Computed values

crystal & space group & system & theory & result \\
\hline
SnPtF7 & C2/c & - & r²SCAN+rVV10 & calculated band-gap energy 1.38 eV \\
CuLa3S5 & P6_3/mcm & - & rev-vdW-DF2 & density 5.34 g/cm3; energy relative to competing phases 45 meV per atom \\
Mn3CP & Cmcm & - & r²SCAN+rVV10 & net magnetic moment μ 0.00 μB/atom \\
Mo2ZrO7 & P-1 & - & r²SCAN+rVV10 & ΔHf -2.59 eV per atom \\
Cu6B12O25 & P1 & - & r²SCAN+U & bulk modulus B0 180 GPa \\
CoSrO2F & P4/nmm & - & r²SCAN+U & calculated smallest valence-to-conduction band separation at the same k-point 1.58 eV \\
Hf2Si & Fddd & - & the RPA on the bulk modulus (on r²SCAN's orbitals) & RPA bulk modulus 150 GPa \\
SnGeO & Cmcm & - & r²SCAN+rVV10 & volume per atom 18.8 Å³/atom \\
MoSe4 & P2_1 & - & r²SCAN+rVV10 & density 5.50 g/cm3; energy of cohesion 3.79 eV per atom \\
Na2Hg2Te3 & R-3m & temperature: 300, doping: 20 & r²SCAN with spin-orbit coupling & inertial (conductivity) effective mass at 300 K with 10²⁰ electrons/cm³ 0.21 m_0; hole conductivity effective mass m*c (p = 10²⁰ cm⁻³, T = 300 K) 1.17 m_0; power factor S²σ at optimal hole doping at 300 K for a relaxation time of 10 fs 8.3 μW/(cm K²); (S²σ)_max for hole doping along the highest-PF axis (CRTA, τ = 10 fs, T = 300 K) 10.0 μW/(cm K²) \\
ZnGaN2 & P3m1 & no spin & r²SCAN & volume per atom 12.3 Å³/atom \\
Co2N & Pnnm & - & r²SCAN & shear modulus G 98 GPa; Young's modulus E 252 GPa \\